Relaxed structures from a DFT study of Fe on Si's site at the Si core of the basal 90° Shockley partial in SiC (P63mc)

They can include metastable forms and reference structures, such as a clean host or a free molecule. Learned potentials proposed many of the starting structures, and made any amorphous part.

The defect in the dipole's cell (C448FeSi447, net moment 4 μB), relaxed in r2SCAN:
896
Lattice="19.5527 -20.1928 -1.5565 17.7566 20.1928 1.5522 0 0 12.3107" pbc="T T T"
Si 8.974 -2.385 -0.185
C 8.889 -5.502 -0.063
C 17.574 -17.965 -0.018
Si 19.367 -17.343 -0.012
C 19.453 -15.45 -0.012
Si 15.939 -14.793 -0.014
Si 21.242 -14.825 -0.012
C 15.971 -12.903 -0.013
C 21.283 -12.923 -0.013
Si 14.208 -12.27 -0.013
Si 19.512 -12.289 -0.012
Si 24.853 -12.313 -0.019
C 14.205 -10.398 -0.013
C 19.52 -10.397 -0.011
C 24.865 -10.402 -0.013
Si 12.43 -9.786 -0.015
Si 17.743 -9.765 -0.011
Si 23.083 -9.759 -0.011
Si 28.433 -9.763 -0.015
C 12.412 -7.913 -0.019
C 17.72 -7.873 -0.009
C 23.075 -7.85 -0.007
C 28.44 -7.833 -0.008
Si 8.883 -7.351 -0.035
Si 14.171 -7.28 -0.012
Si 19.49 -7.242 -0.007
Si 24.857 -7.204 -0.006
Si 30.231 -7.205 -0.016
C 14.13 -5.404 -0.007
C 19.437 -5.352 -0.004
C 24.828 -5.295 0
C 30.255 -5.285 -0.02
Si 10.644 -4.885 -0.018
Si 5.407 -4.812 -0.022
Si 15.875 -4.747 -0.004
Si 21.203 -4.709 -0.004
Si 32.075 -4.687 -0.013
Si 26.617 -4.63 0.025
C 10.652 -3.055 -0.008
C 5.489 -2.925 -0.019
C 15.775 -2.857 0.005
C 21.09 -2.814 -0.003
C 32.151 -2.779 -0.019
Si 13.99 -2.253 0.006
Si 3.788 -2.238 0.01
Si 19.271 -2.2 0.001
Si 24.662 -2.139 0.02
Si 30.36 -2.105 -0.033
C 13.787 -0.366 0.03
C 19.066 -0.314 0.006
C 36.004 -0.303 -0.009
C 26.565 -2.7 0.075
C 4.052 -0.346 0.07
Si 5.931 0.243 0.122
Si 11.993 0.229 0.073
Si 27.171 0.587 0.246
Si 9.406 0.205 1.202
C 8.071 -3.027 1.363
C 8.969 2.095 1.413
C 20.228 -17.981 1.53
C 22.119 -15.468 1.528
C 16.804 -15.433 1.524
Si 23.919 -14.853 1.521
Si 18.583 -14.809 1.525
C 13.328 -12.878 1.526
C 18.622 -12.913 1.526
C 23.953 -12.942 1.522
Si 16.857 -12.28 1.525
Si 22.178 -12.298 1.525
C 11.55 -10.406 1.526
C 16.86 -10.397 1.526
C 22.19 -10.398 1.528
C 27.54 -10.411 1.523
Si 9.773 -9.804 1.523
Si 15.085 -9.774 1.526
Si 20.408 -9.764 1.529
Si 25.76 -9.758 1.526
C 9.765 -7.94 1.511
C 15.063 -7.891 1.526
C 20.39 -7.864 1.532
C 25.761 -7.837 1.532
Si 11.53 -7.322 1.526
Si 16.825 -7.255 1.53
Si 22.166 -7.229 1.532
Si 27.546 -7.191 1.535
C 6.255 -5.455 1.515
C 11.509 -5.462 1.53
C 16.773 -5.371 1.534
C 22.118 -5.336 1.536
C 27.551 -5.271 1.547
Si 8.029 -4.876 1.457
Si 13.242 -4.785 1.531
Si 18.528 -4.726 1.536
Si 23.891 -4.681 1.539
Si 29.372 -4.65 1.531
C 2.886 -2.871 1.54
C 13.168 -2.895 1.544
C 18.415 -2.834 1.54
C 23.78 -2.79 1.542
C 29.428 -2.743 1.529
Si 6.371 -2.358 1.526
Si 11.396 -2.31 1.528
Si 16.613 -2.217 1.545
Si 21.947 -2.178 1.54
Si 33.107 -2.172 1.523
C 1.341 -0.317 1.548
C 21.71 -0.296 1.54
C 33.346 -0.279 1.495
Si 19.909 0.326 1.546
Si 35.153 0.337 1.52
Si 29.875 0.419 1.502
Fe 25.117 0.511 1.467
C 3.352 2.193 1.55
C 19.737 2.219 1.547
C 30.07 2.301 1.547
Si 5.181 2.795 1.544
Si 10.755 2.757 1.516
Si 16.159 2.821 1.549
Si 21.484 2.861 1.55
Si 31.853 2.899 1.536
C 5.248 4.696 1.535
C 10.689 4.659 1.532
C 16.071 4.712 1.545
C 21.403 4.747 1.548
C 31.92 4.783 1.538
Si 7.057 5.306 1.509
Si 12.471 5.315 1.541
Si 17.842 5.354 1.545
Si 28.434 5.471 1.543
C 7.078 7.228 1.527
C 12.445 7.226 1.542
C 17.8 7.25 1.544
C 23.122 7.282 1.547
C 28.431 7.332 1.539
Si 10.655 7.853 1.538
Si 16.014 7.869 1.544
Si 21.344 7.886 1.545
Si 26.653 7.92 1.546
C 10.658 9.772 1.542
C 16.007 9.765 1.544
C 21.329 9.765 1.543
C 26.645 9.78 1.537
Si 14.229 10.402 1.544
Si 19.558 10.396 1.544
Si 24.868 10.385 1.54
C 14.25 12.31 1.546
C 19.571 12.287 1.544
C 24.866 12.252 1.535
Si 16.039 12.93 1.546
Si 21.346 12.899 1.542
C 16.093 14.825 1.548
C 21.388 14.781 1.542
Si 17.889 15.45 1.548
Si 16.251 17.995 1.55
Si 27.62 -2.099 1.595
C 11.156 -0.42 1.594
C 16.396 -0.331 1.562
Si 3.15 0.302 1.566
Si 14.574 0.285 1.586
C 14.386 2.178 1.552
C 24.958 2.428 1.563
Si 26.685 3.003 1.597
C 26.681 4.859 1.567
Si 23.154 5.4 1.553
C 18 17.347 1.554
C 28.013 -0.215 1.698
C 6.744 -0.523 1.758
C 8.277 -0.526 2.471
Si 8.808 -2.357 2.906
Si 8.882 -7.338 3.045
C 8.878 -5.478 3.02
Si 10.618 -4.83 3.05
C 30.772 -0.244 2.987
Si 32.536 0.364 3.037
Si 7.942 2.718 2.972
C 7.955 4.641 3.026
C 17.569 -17.965 3.06
Si 19.363 -17.342 3.066
C 19.451 -15.449 3.065
Si 15.949 -14.781 3.064
Si 21.24 -14.824 3.065
C 15.977 -12.897 3.066
C 21.281 -12.923 3.064
Si 14.21 -12.274 3.066
Si 19.511 -12.289 3.066
Si 24.855 -12.314 3.058
C 14.207 -10.401 3.066
C 19.519 -10.398 3.067
C 24.866 -10.403 3.065
Si 12.433 -9.791 3.064
Si 17.742 -9.766 3.067
Si 23.084 -9.76 3.067
Si 28.432 -9.762 3.065
C 12.419 -7.923 3.059
C 17.719 -7.874 3.069
C 23.075 -7.85 3.071
C 28.44 -7.833 3.074
Si 14.174 -7.281 3.064
Si 19.489 -7.243 3.071
Si 24.857 -7.204 3.071
Si 30.231 -7.205 3.074
C 14.133 -5.405 3.066
C 19.435 -5.354 3.075
C 24.828 -5.297 3.075
C 30.256 -5.285 3.081
Si 5.408 -4.817 3.065
Si 15.875 -4.745 3.073
Si 21.2 -4.711 3.075
Si 32.08 -4.695 3.072
Si 26.614 -4.624 3.078
C 5.494 -2.94 3.073
C 10.575 -2.935 3.058
C 15.772 -2.852 3.082
C 21.083 -2.818 3.078
C 32.168 -2.797 3.073
C 26.559 -2.693 3.081
Si 3.783 -2.248 3.079
Si 13.981 -2.247 3.088
Si 19.268 -2.199 3.08
Si 24.661 -2.12 3.066
Si 30.393 -2.112 3.063
C 3.971 -0.35 3.109
C 13.702 -0.365 3.143
C 19.052 -0.315 3.078
C 24.346 -0.283 3.105
C 35.994 -0.302 3.07
Si 5.765 0.24 3.146
Si 0.499 0.321 3.09
Si 17.253 0.311 3.089
Si 22.562 0.347 3.075
C 6.068 2.13 3.067
C 11.665 2.12 3.088
C 17.076 2.204 3.085
C 22.368 2.242 3.089
C 32.701 2.256 3.068
C 27.533 2.395 3.149
Si 2.486 2.829 3.091
Si 13.457 2.782 3.092
Si 18.832 2.841 3.083
Si 24.089 2.921 3.11
Si 34.48 2.87 3.071
Si 29.278 3.011 3.091
C 13.379 4.681 3.082
C 18.745 4.729 3.083
C 24.035 4.801 3.104
C 29.304 4.86 3.079
Si 9.76 5.278 3.066
Si 15.16 5.334 3.084
Si 20.505 5.372 3.085
Si 25.786 5.447 3.102
Si 31.072 5.442 3.079
C 9.759 7.207 3.076
C 15.123 7.238 3.083
C 20.465 7.262 3.083
C 25.772 7.314 3.088
Si 7.978 7.861 3.07
Si 13.334 7.86 3.083
Si 18.685 7.877 3.083
Si 23.995 7.904 3.085
Si 29.313 7.925 3.08
C 13.332 9.767 3.083
C 18.672 9.765 3.082
C 23.984 9.771 3.079
Si 11.553 10.419 3.081
Si 16.899 10.399 3.083
Si 22.211 10.391 3.081
C 11.567 12.344 3.085
C 16.918 12.298 3.084
C 22.216 12.271 3.08
Si 18.699 12.918 3.084
Si 23.99 12.869 3.073
Si 13.364 12.952 3.083
C 18.751 14.808 3.086
C 13.407 14.854 3.084
Si 20.537 15.427 3.084
Si 15.217 15.468 3.086
C 15.32 17.368 3.086
Si 18.908 17.979 3.093
Si 11.823 0.22 3.189
Si 27.834 0.58 3.446
Si 8.339 0.213 4.294
C 8.057 -3.006 4.496
Si 29.947 0.541 4.462
C 8.796 2.081 4.503
C 20.227 -17.979 4.603
Si 22.035 -17.36 4.609
C 22.118 -15.466 4.602
C 16.804 -15.434 4.603
Si 23.919 -14.851 4.596
Si 18.583 -14.81 4.605
C 13.323 -12.886 4.604
C 18.623 -12.914 4.605
C 23.953 -12.941 4.597
Si 16.857 -12.28 4.605
Si 22.178 -12.297 4.602
C 11.551 -10.407 4.602
C 16.86 -10.397 4.606
C 22.19 -10.398 4.605
C 27.539 -10.412 4.6
Si 9.774 -9.805 4.597
Si 15.085 -9.772 4.604
Si 20.408 -9.763 4.606
Si 25.76 -9.758 4.604
C 9.766 -7.942 4.583
C 15.062 -7.889 4.605
C 20.391 -7.864 4.609
C 25.76 -7.835 4.61
Si 11.529 -7.32 4.589
Si 16.824 -7.255 4.608
Si 22.167 -7.228 4.61
Si 27.542 -7.182 4.614
C 6.256 -5.461 4.597
C 11.507 -5.456 4.583
C 16.772 -5.37 4.612
C 22.121 -5.333 4.614
C 27.531 -5.248 4.625
Si 8.02 -4.867 4.556
Si 13.249 -4.796 4.605
Si 18.527 -4.726 4.614
Si 23.898 -4.68 4.617
Si 29.333 -4.606 4.608
C 2.888 -2.865 4.62
C 13.183 -2.916 4.616
C 18.413 -2.834 4.619
C 23.801 -2.79 4.62
C 29.329 -2.632 4.602
Si 11.416 -2.363 4.628
Si 6.375 -2.299 4.609
Si 16.614 -2.216 4.621
Si 21.948 -2.175 4.615
Si 33.118 -2.174 4.603
C 1.355 -0.318 4.638
C 16.409 -0.33 4.628
C 21.678 -0.296 4.601
C 33.342 -0.281 4.591
Si 14.599 0.287 4.643
Si 19.89 0.325 4.614
Si 35.148 0.338 4.608
Si 25.093 0.374 4.627
C 3.366 2.187 4.633
C 14.401 2.18 4.625
C 19.725 2.219 4.622
C 24.961 2.28 4.646
C 30.138 2.389 4.614
Si 10.685 2.684 4.6
Si 5.201 2.781 4.627
Si 16.166 2.824 4.624
Si 21.47 2.862 4.621
Si 31.888 2.937 4.612
C 10.656 4.619 4.611
C 5.256 4.686 4.615
C 16.075 4.714 4.622
C 21.396 4.75 4.624
C 26.664 4.839 4.647
C 31.94 4.809 4.615
Si 7.064 5.293 4.588
Si 12.454 5.295 4.618
Si 17.844 5.355 4.622
Si 23.143 5.417 4.628
Si 28.426 5.453 4.628
C 7.08 7.22 4.605
C 12.437 7.215 4.619
C 17.801 7.251 4.622
C 23.116 7.292 4.624
C 28.427 7.321 4.621
Si 10.653 7.854 4.615
Si 16.016 7.87 4.621
Si 21.341 7.89 4.623
Si 26.652 7.918 4.624
C 10.658 9.772 4.619
C 16.007 9.765 4.621
C 21.327 9.768 4.62
C 26.644 9.778 4.615
Si 14.23 10.405 4.621
Si 19.557 10.396 4.621
Si 24.868 10.386 4.617
C 14.249 12.312 4.622
C 19.57 12.287 4.622
C 24.867 12.257 4.612
Si 16.039 12.931 4.622
Si 21.345 12.898 4.62
C 16.092 14.826 4.624
C 21.387 14.779 4.621
Si 17.889 15.451 4.625
C 17.999 17.35 4.63
Si 16.247 17.995 4.626
Si 27.37 -2.065 4.671
C 6.593 -0.403 4.688
Si 3.177 0.297 4.665
Si 26.666 2.979 4.675
C 11.027 -0.533 4.838
C 26.88 -0.233 4.803
C 9.484 -0.554 5.514
Si 8.974 -2.385 5.971
C 17.578 -17.965 6.136
Si 19.369 -17.342 6.143
C 19.454 -15.45 6.143
Si 15.94 -14.793 6.141
Si 21.243 -14.825 6.143
C 15.971 -12.903 6.142
C 21.283 -12.923 6.142
Si 14.207 -12.272 6.141
Si 19.512 -12.289 6.143
Si 24.853 -12.313 6.136
C 14.205 -10.399 6.142
C 19.52 -10.397 6.145
C 24.865 -10.402 6.142
Si 12.43 -9.786 6.14
Si 17.743 -9.765 6.144
Si 23.083 -9.759 6.145
Si 28.433 -9.764 6.14
C 12.412 -7.913 6.136
C 17.72 -7.873 6.146
C 23.075 -7.849 6.149
C 28.441 -7.835 6.146
Si 8.883 -7.351 6.12
Si 14.171 -7.28 6.144
Si 19.489 -7.242 6.148
Si 30.233 -7.207 6.138
C 8.889 -5.502 6.092
C 14.13 -5.403 6.148
C 30.258 -5.29 6.132
Si 10.644 -4.885 6.137
Si 5.407 -4.812 6.134
Si 32.077 -4.69 6.142
C 10.653 -3.055 6.148
C 5.488 -2.925 6.136
C 32.158 -2.784 6.135
Si 30.37 -2.109 6.12
C 24.228 -0.268 6.137
C 36.002 -0.303 6.142
C 30.637 -0.217 6.064
Si 22.485 0.346 6.144
Si 32.49 0.372 6.115
C 11.692 2.121 6.144
C 32.697 2.257 6.148
Si 7.953 2.722 6.091
C 7.958 4.644 6.126
Si 9.76 5.282 6.145
Si 7.978 7.861 6.147
Si 24.857 -7.205 6.15
C 19.435 -5.353 6.152
C 24.829 -5.296 6.159
Si 15.875 -4.747 6.152
Si 21.2 -4.709 6.152
Si 26.615 -4.623 6.187
C 15.776 -2.856 6.161
C 21.083 -2.815 6.155
C 26.56 -2.688 6.246
Si 13.991 -2.253 6.162
Si 3.788 -2.238 6.165
Si 19.266 -2.198 6.158
Si 24.634 -2.122 6.177
C 13.788 -0.365 6.186
C 4.052 -0.346 6.225
C 19.052 -0.313 6.164
Si 11.994 0.229 6.229
Si 0.494 0.322 6.163
Si 17.243 0.31 6.173
C 6.098 2.139 6.183
C 17.072 2.203 6.167
C 22.348 2.244 6.159
C 27.516 2.358 6.222
Si 13.469 2.794 6.156
Si 18.83 2.84 6.163
Si 24.066 2.934 6.159
Si 34.48 2.868 6.153
Si 29.267 2.95 6.169
C 13.385 4.688 6.158
C 18.744 4.728 6.163
C 24.029 4.805 6.16
C 29.295 4.823 6.164
Si 15.163 5.338 6.159
Si 20.504 5.372 6.163
Si 25.782 5.448 6.177
Si 31.064 5.428 6.156
C 9.76 7.209 6.153
C 15.125 7.24 6.159
C 20.465 7.262 6.162
C 25.77 7.314 6.165
Si 13.335 7.859 6.157
Si 18.684 7.877 6.161
Si 23.994 7.906 6.162
Si 29.311 7.924 6.157
C 13.334 9.765 6.158
C 18.672 9.765 6.161
C 23.983 9.772 6.157
Si 11.555 10.414 6.158
Si 16.898 10.399 6.161
Si 22.211 10.391 6.159
C 11.572 12.333 6.161
C 16.917 12.298 6.161
C 22.216 12.271 6.158
Si 13.367 12.949 6.162
Si 18.698 12.919 6.161
Si 23.99 12.867 6.152
C 13.413 14.849 6.164
C 18.751 14.81 6.163
Si 20.537 15.43 6.162
Si 15.22 15.467 6.164
C 15.327 17.366 6.165
Si 18.909 17.98 6.173
Si 5.931 0.243 6.277
Si 27.164 0.542 6.52
Si 9.407 0.205 7.358
C 8.071 -3.027 7.518
Si 8.028 -4.876 7.612
C 33.355 -0.28 7.647
Si 25.079 0.535 7.567
C 8.969 2.095 7.569
C 20.229 -17.981 7.686
C 22.119 -15.468 7.684
C 16.807 -15.432 7.679
Si 23.92 -14.853 7.677
Si 18.585 -14.808 7.68
C 13.327 -12.878 7.68
C 18.623 -12.913 7.681
C 23.953 -12.942 7.677
Si 16.858 -12.28 7.68
Si 22.178 -12.298 7.681
C 11.55 -10.406 7.68
C 16.86 -10.397 7.682
C 22.19 -10.398 7.683
C 27.54 -10.412 7.678
Si 9.773 -9.804 7.677
Si 15.085 -9.774 7.681
Si 20.408 -9.764 7.684
Si 25.76 -9.759 7.681
C 9.765 -7.94 7.666
C 15.063 -7.891 7.681
C 20.39 -7.864 7.687
C 25.762 -7.839 7.687
Si 11.53 -7.322 7.681
Si 16.824 -7.255 7.685
Si 22.166 -7.229 7.688
Si 27.548 -7.192 7.69
C 6.255 -5.455 7.671
C 11.509 -5.462 7.685
C 16.773 -5.37 7.69
C 22.117 -5.335 7.692
C 27.556 -5.273 7.701
Si 13.242 -4.785 7.686
Si 18.527 -4.726 7.692
Si 23.89 -4.682 7.694
Si 29.382 -4.659 7.686
C 2.885 -2.87 7.696
C 13.168 -2.895 7.699
C 18.414 -2.833 7.698
C 23.773 -2.79 7.701
C 29.452 -2.761 7.684
Si 6.371 -2.358 7.681
Si 11.397 -2.31 7.683
Si 16.612 -2.216 7.703
Si 21.938 -2.178 7.698
Si 33.113 -2.174 7.677
C 11.156 -0.42 7.749
C 1.339 -0.317 7.703
C 16.396 -0.33 7.722
C 21.691 -0.295 7.701
Si 3.149 0.302 7.721
Si 14.574 0.285 7.743
Si 19.896 0.326 7.706
Si 35.157 0.337 7.674
Si 29.928 0.395 7.665
C 3.351 2.193 7.705
C 14.386 2.178 7.709
C 19.728 2.219 7.703
C 30.086 2.29 7.704
C 24.913 2.389 7.709
Si 5.181 2.795 7.699
Si 10.755 2.757 7.672
Si 16.159 2.821 7.705
Si 21.472 2.864 7.701
Si 31.859 2.896 7.692
Si 26.662 2.998 7.748
C 5.248 4.696 7.691
C 10.689 4.659 7.687
C 16.071 4.712 7.701
C 21.399 4.749 7.704
C 31.922 4.782 7.694
C 26.666 4.853 7.723
Si 7.057 5.306 7.664
Si 12.472 5.315 7.696
Si 17.842 5.354 7.701
Si 23.148 5.406 7.707
Si 28.426 5.464 7.697
C 7.078 7.228 7.682
C 12.445 7.226 7.697
C 17.8 7.25 7.7
C 23.119 7.285 7.702
C 28.427 7.327 7.695
Si 10.656 7.853 7.693
Si 16.015 7.869 7.7
Si 21.342 7.887 7.701
Si 26.651 7.921 7.7
C 10.658 9.771 7.697
C 16.007 9.765 7.699
C 21.329 9.766 7.698
C 26.644 9.781 7.692
Si 14.229 10.402 7.699
Si 19.558 10.396 7.699
Si 24.867 10.386 7.695
C 14.25 12.309 7.701
C 19.571 12.287 7.699
C 24.866 12.253 7.69
Si 16.039 12.93 7.701
Si 21.346 12.899 7.697
C 16.093 14.825 7.702
C 21.387 14.781 7.698
Si 17.889 15.45 7.703
C 18 17.347 7.708
Si 16.251 17.994 7.703
Si 27.658 -2.097 7.755
C 6.744 -0.523 7.913
C 28.162 -0.241 7.872
C 8.277 -0.526 8.627
Si 8.807 -2.357 9.061
Si 7.942 2.718 9.127
C 17.571 -17.964 9.218
Si 19.364 -17.341 9.222
C 19.451 -15.449 9.22
Si 15.952 -14.779 9.218
Si 21.241 -14.824 9.22
C 15.978 -12.895 9.22
C 21.282 -12.922 9.22
Si 14.211 -12.272 9.22
Si 19.511 -12.289 9.221
Si 24.855 -12.315 9.214
C 14.208 -10.401 9.22
C 19.52 -10.397 9.223
C 24.867 -10.403 9.22
Si 12.433 -9.791 9.218
Si 17.742 -9.766 9.222
Si 23.084 -9.76 9.222
Si 28.433 -9.763 9.22
C 12.418 -7.923 9.214
C 17.719 -7.874 9.224
C 23.076 -7.85 9.226
C 28.442 -7.835 9.229
Si 8.882 -7.338 9.2
Si 14.174 -7.281 9.219
Si 19.489 -7.243 9.226
Si 24.858 -7.206 9.225
Si 30.233 -7.208 9.23
C 8.878 -5.478 9.175
C 14.133 -5.405 9.221
C 19.435 -5.353 9.23
C 24.832 -5.298 9.227
C 30.261 -5.291 9.237
Si 5.408 -4.817 9.22
Si 10.618 -4.83 9.205
Si 15.875 -4.745 9.229
Si 21.2 -4.71 9.232
Si 32.085 -4.698 9.227
Si 26.62 -4.628 9.228
C 5.494 -2.94 9.228
C 10.575 -2.935 9.213
C 15.771 -2.853 9.238
C 21.083 -2.817 9.238
C 32.179 -2.802 9.23
C 26.572 -2.695 9.226
Si 3.782 -2.248 9.235
Si 13.981 -2.247 9.244
Si 19.268 -2.2 9.239
Si 24.681 -2.125 9.204
Si 30.41 -2.114 9.219
C 19.059 -0.315 9.244
C 35.994 -0.302 9.227
C 24.415 -0.24 9.153
C 30.818 -0.249 9.159
Si 0.499 0.321 9.246
Si 22.566 0.358 9.213
Si 32.561 0.362 9.2
C 6.068 2.13 9.222
C 11.665 2.12 9.243
C 17.077 2.204 9.243
C 22.36 2.245 9.242
C 32.712 2.256 9.224
Si 2.486 2.829 9.247
Si 13.457 2.782 9.248
Si 18.833 2.841 9.242
Si 34.486 2.872 9.227
Si 29.281 3.007 9.236
C 7.955 4.641 9.182
C 13.38 4.681 9.238
C 18.745 4.729 9.241
C 29.303 4.858 9.231
Si 9.76 5.278 9.221
Si 15.16 5.334 9.24
Si 20.505 5.372 9.242
Si 31.073 5.441 9.232
C 9.759 7.207 9.231
C 15.124 7.238 9.239
C 20.465 7.262 9.24
C 25.77 7.318 9.243
Si 7.978 7.861 9.225
Si 13.334 7.86 9.238
Si 18.685 7.877 9.239
Si 23.994 7.907 9.24
Si 29.312 7.924 9.234
C 13.332 9.767 9.238
C 18.672 9.765 9.238
C 23.983 9.773 9.235
Si 11.553 10.418 9.237
Si 16.899 10.399 9.238
Si 22.211 10.391 9.236
C 11.568 12.342 9.239
C 16.917 12.298 9.239
C 22.216 12.272 9.235
Si 18.698 12.918 9.239
Si 23.99 12.87 9.229
Si 13.365 12.951 9.238
C 18.751 14.808 9.241
C 13.409 14.851 9.238
Si 20.537 15.428 9.239
Si 15.219 15.467 9.241
C 15.324 17.366 9.241
Si 18.907 17.979 9.248
C 13.702 -0.365 9.299
C 3.97 -0.35 9.264
Si 5.764 0.24 9.301
Si 11.823 0.22 9.345
Si 17.255 0.311 9.251
C 27.531 2.385 9.288
Si 24.074 2.933 9.256
C 24.033 4.804 9.256
Si 25.782 5.453 9.256
Si 27.885 0.573 9.559
Si 8.339 0.213 10.449
Si 29.97 0.55 10.611
C 9.766 -7.942 10.739
Si 11.528 -7.32 10.744
C 11.507 -5.456 10.738
Si 8.02 -4.867 10.711
C 8.056 -3.006 10.652
Si 25.135 0.386 10.737
C 8.796 2.081 10.658
Si 7.064 5.293 10.744
C 20.227 -17.979 10.76
Si 22.035 -17.36 10.765
C 22.118 -15.466 10.758
C 16.803 -15.434 10.758
Si 23.919 -14.851 10.752
Si 18.583 -14.81 10.76
C 13.326 -12.883 10.759
C 18.623 -12.914 10.76
C 23.953 -12.941 10.753
Si 16.857 -12.28 10.761
Si 22.178 -12.297 10.758
C 11.551 -10.405 10.757
C 16.86 -10.397 10.762
C 22.19 -10.398 10.761
C 27.539 -10.413 10.755
Si 9.774 -9.805 10.753
Si 15.085 -9.772 10.76
Si 20.409 -9.763 10.762
Si 25.76 -9.758 10.759
C 15.062 -7.889 10.76
C 20.392 -7.863 10.764
C 25.76 -7.836 10.765
Si 16.824 -7.255 10.763
Si 22.169 -7.227 10.765
Si 27.543 -7.184 10.767
C 6.256 -5.461 10.752
C 16.772 -5.371 10.767
C 22.124 -5.332 10.768
C 27.534 -5.252 10.777
Si 13.248 -4.796 10.76
Si 18.527 -4.727 10.77
Si 23.903 -4.679 10.764
Si 29.336 -4.609 10.761
C 2.888 -2.865 10.776
C 13.182 -2.917 10.771
C 18.413 -2.835 10.776
C 23.815 -2.782 10.759
C 29.334 -2.634 10.753
Si 11.415 -2.363 10.783
Si 6.375 -2.299 10.764
Si 16.614 -2.217 10.777
Si 21.963 -2.179 10.77
Si 33.12 -2.174 10.761
Si 27.385 -2.077 10.814
C 6.593 -0.403 10.843
C 1.355 -0.317 10.794
C 16.41 -0.331 10.786
C 21.733 -0.294 10.761
C 33.35 -0.28 10.759
Si 3.177 0.297 10.821
Si 14.599 0.287 10.8
Si 19.914 0.327 10.774
Si 35.152 0.338 10.77
C 3.366 2.187 10.789
C 14.402 2.18 10.782
C 19.733 2.218 10.781
C 24.968 2.285 10.78
C 30.147 2.399 10.763
Si 10.685 2.684 10.755
Si 5.201 2.781 10.783
Si 16.167 2.824 10.781
Si 21.477 2.861 10.782
Si 31.896 2.942 10.763
Si 26.67 2.992 10.807
C 10.656 4.619 10.767
C 5.256 4.686 10.771
C 16.075 4.714 10.778
C 21.4 4.748 10.781
C 26.666 4.846 10.795
C 31.943 4.813 10.768
Si 12.454 5.295 10.773
Si 17.844 5.355 10.779
Si 23.146 5.416 10.785
Si 28.429 5.458 10.778
C 7.08 7.22 10.76
C 12.437 7.215 10.774
C 17.801 7.251 10.778
C 23.117 7.291 10.78
C 28.428 7.324 10.775
Si 10.653 7.853 10.771
Si 16.016 7.87 10.777
Si 21.341 7.89 10.778
Si 26.652 7.92 10.779
C 10.658 9.772 10.774
C 16.007 9.765 10.777
C 21.328 9.767 10.776
C 26.644 9.779 10.77
Si 14.23 10.404 10.776
Si 19.557 10.396 10.777
Si 24.868 10.387 10.772
C 14.249 12.312 10.778
C 19.57 12.287 10.777
C 24.867 12.257 10.767
Si 16.039 12.93 10.778
Si 21.345 12.898 10.775
C 16.092 14.826 10.78
C 21.387 14.779 10.776
Si 17.889 15.451 10.781
C 17.999 17.35 10.786
Si 16.248 17.995 10.783
C 26.906 -0.24 10.892
C 11.026 -0.533 10.993
C 9.483 -0.554 11.669
C 24.315 -0.302 12.229
C 30.612 -0.209 12.229
Si 7.953 2.722 12.246
Si 0.495 0.322 12.32
Si 17.249 0.31 12.327
Si 22.545 0.353 12.318
Si 32.483 0.375 12.276
C 6.098 2.139 12.339
C 11.691 2.121 12.299
C 17.075 2.203 12.322
C 22.371 2.245 12.319
C 32.693 2.259 12.305
Si 13.469 2.794 12.311
Si 18.834 2.839 12.321
Si 24.094 2.925 12.316
Si 34.478 2.869 12.309
Si 29.282 2.968 12.311
C 7.958 4.644 12.281
C 13.384 4.688 12.313
C 18.746 4.728 12.318
C 24.037 4.801 12.314
C 29.299 4.834 12.315
Si 9.76 5.282 12.301
Si 15.163 5.338 12.314
Si 20.506 5.37 12.32
Si 25.788 5.448 12.333
Si 31.068 5.434 12.309
C 9.76 7.209 12.308
C 15.125 7.24 12.315
C 20.466 7.261 12.317
C 25.772 7.315 12.32
Si 7.978 7.861 12.302
Si 13.335 7.859 12.312
Si 18.685 7.877 12.317
Si 23.995 7.904 12.318
Si 29.313 7.927 12.311
C 13.334 9.765 12.314
C 18.672 9.765 12.316
C 23.984 9.772 12.312
Si 11.555 10.414 12.314
Si 16.899 10.399 12.316
Si 22.211 10.39 12.314
C 11.572 12.333 12.319
C 16.917 12.298 12.317
C 22.216 12.27 12.313
Si 13.367 12.949 12.319
Si 18.699 12.919 12.316
Si 23.99 12.867 12.308
C 13.413 14.849 12.322
C 18.751 14.809 12.318
Si 20.537 15.43 12.318
Si 15.221 15.466 12.32
C 15.328 17.365 12.323
Si 18.909 17.98 12.328
C 27.529 2.383 12.351
